Crystal	Space group	Functional	Remark	Result
Ag₂PdO₂	Immm	HSE06 with spin–orbit coupling	-	undoped conductivity over relaxation time (a, 600 K) 0.00023 ×10¹⁸ per Ω m s; undoped conductivity over relaxation time (a, 900 K) 0.013 ×10¹⁸ per Ω m s; undoped conductivity over relaxation time (b, 600 K) 0.00021 ×10¹⁸ per Ω m s; undoped conductivity over relaxation time (b, 900 K) 0.014 ×10¹⁸ per Ω m s; undoped conductivity over relaxation time (c, 600 K) 8.7e-05 ×10¹⁸ per Ω m s; undoped conductivity over relaxation time (c, 900 K) 0.0062 ×10¹⁸ per Ω m s
Sr₂ZnZrS₅	Cmc2₁	HSE06 with spin–orbit coupling	-	undoped conductivity over relaxation time (900 K) 0.00015 ×10¹⁸ per Ω m s
FeTa₂S₆	Cm	r²SCAN with spin–orbit coupling	The undoped crystal's own electrons and holes change the coefficient by 10 μV/K or more up to 10¹⁸ per cm³ at 900 K, and the second set's often at heavier doping and lower temperature too. Those values hang on the gap, and on giving electrons and holes the same relaxation time. r2SCAN usually makes a gap too narrow. HSE06 gives these bands a gap of 1.79 eV	undoped conductivity over relaxation time (600 K) 7.9e-05 ×10¹⁸ per Ω m s; undoped conductivity over relaxation time (900 K) 0.0076 ×10¹⁸ per Ω m s
CuHg₂GaTe₄	I4̄2m	r²SCAN with spin–orbit coupling	The undoped crystal's own electrons and holes change the coefficient by 10 μV/K or more up to 10¹⁹ per cm³ at 300 K, up to 10¹⁹ at 600 K and up to 10²⁰ at 900 K, and the second set's often at heavier doping and lower temperature too. Those values, of which some even have their sign reversed, hang on the gap, and on giving electrons and holes the same relaxation time. r2SCAN usually makes a gap too narrow	undoped conductivity over relaxation time (a, 300 K) 0.38 ×10¹⁸ per Ω m s; undoped conductivity over relaxation time (a, 600 K) 1.2 ×10¹⁸ per Ω m s; undoped conductivity over relaxation time (a, 900 K) 2.2 ×10¹⁸ per Ω m s; undoped conductivity over relaxation time (c, 300 K) 0.23 ×10¹⁸ per Ω m s; undoped conductivity over relaxation time (c, 600 K) 0.83 ×10¹⁸ per Ω m s; undoped conductivity over relaxation time (c, 900 K) 1.7 ×10¹⁸ per Ω m s
Na₂PdF₄	P2₁/c	r²SCAN with spin–orbit coupling	-	undoped conductivity over relaxation time (900 K) 0.00069 ×10¹⁸ per Ω m s
ErH3	P-3c1	r²SCAN with spin–orbit coupling	The undoped crystal's own electrons and holes change the coefficient by 10 μV/K or more up to 10¹⁹ per cm³ at 300 K, up to 10²⁰ at 600 K and up to 10²⁰ at 900 K, and the second set's often at heavier doping and lower temperature too. Those values hang on the gap, and on giving electrons and holes the same relaxation time. r2SCAN can close a real gap. In the DFT code and without spin-orbit coupling, HSE06 gives these bands a gap of 0.15 eV	undoped conductivity over relaxation time (300 K) 2.7 ×10¹⁸ per Ω m s; undoped conductivity over relaxation time (600 K) 4.3 ×10¹⁸ per Ω m s; undoped conductivity over relaxation time (900 K) 6.2 ×10¹⁸ per Ω m s
Bi₃SbS₆	P2₁/m	r²SCAN with spin–orbit coupling	The undoped crystal's own electrons and holes change the coefficient by 10 μV/K or more up to 10¹⁹ per cm³ at 900 K, and the second set's often at heavier doping and lower temperature too. Those values, of which some even have their sign reversed, hang on the gap, and on giving electrons and holes the same relaxation time. r2SCAN usually makes a gap too narrow. HSE06 gives these bands a gap of 1.19 eV	undoped conductivity over relaxation time (600 K) 0.0014 ×10¹⁸ per Ω m s; undoped conductivity over relaxation time (900 K) 0.041 ×10¹⁸ per Ω m s
Sn₅TeSe₄	C2/m	HSE06 with spin–orbit coupling	-	undoped conductivity over relaxation time (best conducting, 300 K) 0.34 ×10¹⁸ per Ω m s; undoped conductivity over relaxation time (best conducting, 600 K) 3.2 ×10¹⁸ per Ω m s; undoped conductivity over relaxation time (best conducting, 900 K) 8.3 ×10¹⁸ per Ω m s; undoped conductivity over relaxation time (second, 300 K) 0.30 ×10¹⁸ per Ω m s; undoped conductivity over relaxation time (second, 600 K) 2.9 ×10¹⁸ per Ω m s; undoped conductivity over relaxation time (second, 900 K) 7.9 ×10¹⁸ per Ω m s
InGeSe	R-3m	HSE06 with spin–orbit coupling	-	undoped conductivity over relaxation time (a, 600 K) 0.0020 ×10¹⁸ per Ω m s; undoped conductivity over relaxation time (a, 900 K) 0.037 ×10¹⁸ per Ω m s; undoped conductivity over relaxation time (c, 600 K) 0.0036 ×10¹⁸ per Ω m s; undoped conductivity over relaxation time (c, 900 K) 0.061 ×10¹⁸ per Ω m s
Ba₂MgAsP	Cmc2₁	HSE06 with spin–orbit coupling	-	undoped conductivity over relaxation time (a, 900 K) 0.0020 ×10¹⁸ per Ω m s; undoped conductivity over relaxation time (b, 900 K) 0.00041 ×10¹⁸ per Ω m s; undoped conductivity over relaxation time (c, 900 K) 0.00072 ×10¹⁸ per Ω m s
BiRe₂O₆	C2/c	r²SCAN with spin–orbit coupling	The undoped crystal's own electrons and holes change the coefficient by 10 μV/K or more up to 10²¹ per cm³ at 300 K, up to 10²¹ at 600 K and up to 10²¹ at 900 K, and the second set's often at heavier doping and lower temperature too. Those values, of which some even have their sign reversed, hang on the overlap, and on giving electrons and holes the same relaxation time. r2SCAN can close a real gap. HSE06 gives these bands no gap	undoped conductivity over relaxation time (best conducting, 300 K) 130 ×10¹⁸ per Ω m s; undoped conductivity over relaxation time (best conducting, 600 K) 120 ×10¹⁸ per Ω m s; undoped conductivity over relaxation time (best conducting, 900 K) 110 ×10¹⁸ per Ω m s; undoped conductivity over relaxation time (second, 300 K) 120 ×10¹⁸ per Ω m s; undoped conductivity over relaxation time (second, 600 K) 120 ×10¹⁸ per Ω m s; undoped conductivity over relaxation time (second, 900 K) 110 ×10¹⁸ per Ω m s
CuGa₃P₂Se₂	P4̄m2	r²SCAN with spin–orbit coupling	The undoped crystal's own electrons and holes change the coefficient by 10 μV/K or more up to 10¹⁹ per cm³ at 900 K, and the second set's often at heavier doping and lower temperature too. Those values hang on the gap, and on giving electrons and holes the same relaxation time. r2SCAN usually makes a gap too narrow. HSE06 gives these bands a gap of 1.53 eV	undoped conductivity over relaxation time (600 K) 0.0020 ×10¹⁸ per Ω m s; undoped conductivity over relaxation time (900 K) 0.062 ×10¹⁸ per Ω m s